Simulation summary

low-density amorphous InGaZnO4 (5.53 g/cm³), O atom (bonded to 1 In and 2 Ga; 3.18 Å from the defect) at interstitial H (charge +1; as a hydroxyl; nearest metals Zn at 2.3 Å, Ga at 2.5 Å, In at 2.6 Å, Zn at 2.8 Å and In at 2.9 Å) | r²SCAN (remark: not checked against measurements; a learned potential made the glass; without the cell's charged background, about 0.2 eV higher per unit of positive charge; with the core hole its sign may differ) | initial-state chemical shift of the O 1s binding energy from its mean in the defect-free film: 0.49 eV | initial-state chemical shift of the O 1s XPS binding energy from the same atom's defect-free value: 0.18 eV